DFT (r2SCAN) gives hexagonal La2Au3Al6 (P-62m, No. 189) a states at the Fermi level per eV per atom of its element (La 5d) of 1.07, a states at the Fermi level per eV per atom of its element (La 4f) of 0.11, a states at the Fermi level per eV per atom of its element (Au 5d) of 0.089 and a states at the Fermi level per eV per atom of its element (Al 3p) of 0.49.
DFT (r2SCAN) predicts that Y3Zn4Ge4 (Immm) has a nearest neighbours (Zn–Ge) of 2.37 Å, a nearest neighbours (Y–Ge) of 3.10 Å and a nearest neighbours (Y–Zn) of 3.11 Å.
r2SCAN shifted to the HSE06 gap predicts that tetragonal In2AlP3 (I-4m2, No. 119) has a refractive index at long wavelengths of 2.90, an electronic permittivity of 8.41, a refractive index at 589 nm of 3.29, a birefringence at long wavelengths of 0.020, a birefringence at 589 nm of 0.061 and an onset of direct absorption at 1 per μm of 2.15 eV.
hybrid DFT (HSE06) predicts that monoclinic Ce2NiF10·8H2O (P2_1/c, No. 14) has a theoretical least direct gap of 2.20 eV.